Computed values

## ordered Cs₀.₅RbNa₁.₅As (R-3m)
r2SCANh results
calculated smallest direct gap: 0.977 eV

## PbZnCd2Se2Te2 (Cm)
PET-OMAD-S (machine-learned potential) results
transverse speed of sound in a polycrystal: 1.444 km/s
elastic Debye temperature: 154.8 K

## BeZn₄Se₄Te (Cm)
PET-OMAD-S (machine-learned potential) results
lowest optical phonon at the zone centre (negative if imaginary): 48.72 cm⁻¹

## Cd3Hg2S5 (I-4m2)
Stillinger-Weber (force field) results
volume: 25.0 Å³ per atom